Simulation summary

Crystal & Symmetry & Functional & Bulk modulus [GPa] \\
\hline
hexagonal chromium monosulfide (CrS) & P6$_{3}$/mmc, hexagonal & r2SCAN & 94 \\